DFT results

* CaIrF6 (space group C2/m): HSE06 max. abs. magnetic moment per Ir atom (within atomic spheres) 0.53 Bohr magnetons
* Ag6 F12 Mn1 (space group R-3): HSE06 max. abs. magnetic moment per Mn atom (within atomic spheres) 2.62 Bohr magnetons, max. abs. magnetic moment per Ag atom (within atomic spheres) 0.23 Bohr magnetons